First-principles data

r2SCAN predicts that TaAuZn (P6$_{3}$/mmc) has a volume of 16.1 Å³ per atom. r2SCAN predicts that CsScF4 (P4/mmm) has a volume of 18.6 Å³ per atom. r2SCAN gives USb$_{2}$O$_{6}$ (C2/m) a net moment of 0.00 μB per atom. PBE gives CaCu2O3 (Pmmn) an energy of formation of -1.35 eV per atom. r2SCAN predicts that Th(PO$_{4}$)F (Pnma) has a density of 5.65 g/cm³ and a cohesive energy of 6.52 eV/atom. r2SCAN predicts that Ir2P2SeS (P21) has an energy of formation of -0.79 eV per atom. r²SCAN+rVV10 gives Sc$_{2}$InCl$_{2}$F$_{5}$ (I4/mmm) a shear modulus of 19 GPa and a Young's modulus of 46 GPa. r2SCAN predicts that Tl$_{4}$WO$_{5}$ (Pc) has a density of 7.06 g/cm³, an energy above competing phases of 43 meV/atom and a cohesive energy of 4.44 eV/atom. r²SCAN+U gives MgGeO$_{3}$ perovskite (Pnma) (nonmagnetic calculation) a density of 4.99 g/cm³. When MgGeO3 (ilmenite, R-3) is measured, the density is 4.97 g/cm³. r2SCAN predicts that Na$_{3}$BO$_{3}$ (P2$_{1}$/m) has a density of 2.37 g/cm³, an energy above competing phases of 45 meV/atom and a cohesive energy of 4.66 eV/atom. r2SCAN predicts that MgOsSi (P4/nmm) (no spin) has a density of 8.00 g/cm³, a cohesive energy of 5.15 eV/atom and a states at Fermi level of 0.32 per eV per atom. r2SCAN gives NaLi$_{2}$N$_{3}$ (Pmmm) a density of 2.00 g/cm³, a cohesive energy of 3.36 eV/atom and a states at Fermi level of 0.20 per eV per atom. r2SCAN gives TiMn$_{2}$Pt (F-43m) a density of 9.67 g/cm³, a cohesive energy of 4.69 eV/atom and a states at Fermi level of 0.80 per eV per atom. PBEsol predicts that Zr$_{2}$Nb$_{2}$Cu$_{3}$ (P6/mmm) has a density of 8.32 g/cm³ and a states at Fermi level of 0.98 per eV per atom. r2SCAN gives PX-phase PbTiO$_{3}$ a net moment of 0.00 μB per atom. HSEsol gives Cs$_{2}$Pt$_{3}$S$_{4}$ (Fmmm) a net moment of 0.00 μB per atom.